According to HSE06, SnPb4Se5S [C2/m] (remark: doubtful: it includes the strain energy of another functional's geometry) has an energy of mixing from Sn5Se5S and Pb5Se5S in the C2/m structure of -23.07 meV/atom.